First-principles data

compound; symmetry; system; functional; remark; net spin moment of the cell [μB]; largest spin moment on one atom [μB]
Hf3ZrO8; Pmm2; neutral Hf vacancy (site 1 of 2), 24-atom cell; GGA-PBE; -; 2; 0.846
antifluorite Mg2Ge; Fm-3m; neutral Mg vacancy, 24-atom cell; WC; doubtful; 0.193; 0.024
TaNb5N6; Pmm2, no. 25; neutral Nb-site vacancy (V_Nb) (site 1 of 3), 24-site supercell; GGA-PBE; doubtful: the moment doesn't fit the electron count, so bands are partly filled on this k-mesh; 1.126; 0.200
MgCdF4; P4/mmm; neutral Mg vacancy, 24-atom cell; revPBE; -; 1.974; 0.129
Cs3RbCl4; Cmmm, no. 65; neutral Cl self-interstitial (Cl_i), 32-site supercell; GGA-PBE; -; 1; 0.230
Sc2Ti2O7; C2/m; Pb substituting for Sc, 25% Pb; GGA-PBE; doubtful: the moment doesn't fit the electron count, so bands are partly filled on this k-mesh; 0.769; 0.194
Al4SbAs3; P-43m; neutral Sb vacancy, 32-atom cell; GGA-PBEsol; doubtful: the moment doesn't fit the electron count, so bands are partly filled on this k-mesh; 0.869; 0.041
HfNbCrN3; P3m1, no. 156; neutral Hf-site vacancy (V_Hf), 24-site supercell; HSE; doubtful: the cells may differ in a second way, such as a distortion that only some of them made, so their differences needn't come from the stated change; 10; 2.435